* RuRhAl2 (P4/mmm, #123), point defect Rh_{Ru}^0, 32 atoms per supercell, pure elements as reference: PET-MAD-S 1.6 (machine-learned potential) E_f -1.03 eV